Computed values

## PtSO$_{4}$ [C2/c, No. 15]
r2SCAN results
theoretical least direct gap: 2.24 eV
theoretical band gap with spin-orbit coupling: 2.09 eV

## Sc5Al2Bi2 [Cmce]
r2SCAN results
interband ε2 (3 eV): 12
interband ε2 (5 eV): 8.2

## spodiosite-type Ca$_{2}$CrO$_{4}$Cl
HSE06 results
sizes of the largest moments within atomic spheres (Cr): 0.77 μB

## C₂H₉AgN₂O₂ [P2₁/c]
r2SCAN+rVV10 results
nearest neighbours (N–H): 1.02 Å
nearest neighbours (C–H): 1.09 Å
nearest neighbours (C–O): 1.26 Å
nearest neighbours (Ag–N): 2.12 Å

## CuInTe$_{2}$ [I$\bar{4}$2d, No. 122]
r2SCAN+rVV10 results
electron density of states mass: 0.057 m_e
effective density of conduction states at 300 K: 3.4e+17 per cm³
distance to the next conduction band: 0.79 eV
hole mass: 0.48 m_e
hole density of states mass: 1.2 m_e
effective density of valence states at 300 K: 3.5e+19 per cm³
experiment: hole mass = 0.158 m_e (chalcopyrite, split-off, optical)

## Cu$_{12}$Ga$_{3}$Al [P4/mmm, No. 123]
r2SCAN results
states at the Fermi level per eV per atom of its element (Cu 3d): 0.094
states at the Fermi level per eV per atom of its element (Ga 4s): 0.068
states at the Fermi level per eV per atom of its element (Ga 4p): 0.47
states at the Fermi level per eV per atom of its element (Al 3p): 0.45

## Zn$_{2}$Sn$_{2}$SbAs$_{3}$ [C2, No. 5]
r2SCAN+rVV10 results
energy above hull: 14 meV/atom
cohesive energy: 2.98 eV/atom
density: 5.62 g/cm³
formation energy with spin-orbit coupling: -0.192 eV/atom

## InCo₂Sm [#51]
r2SCAN results
density: 8.49 g/cm³

## BaSrMgSn [F$\bar{4}$3m, No. 216]
r2SCAN results
states at Fermi level with spin-orbit coupling: 0.22 per eV per atom

## SrZnF5 [C2/c]
r2SCAN results
magnetic moment: 0.0 μB per atom

## NaTl(BH4)2 [R-3m]
HSE06 results
theoretical least direct gap: 5.70 eV
theoretical band gap with spin-orbit coupling: 4.74 eV
theoretical least direct gap with spin-orbit coupling: 5.26 eV

## Sr11LaFe6Mo6O36 [P1]
r2SCAN+U results
elastic constant (C44): 53.3 GPa
elastic constant (C55): 75.3 GPa
elastic constant (C66): 70.6 GPa
elastic constant (C14): -9.5 GPa
elastic constant (C15): 20.5 GPa
elastic constant (C16): 4.8 GPa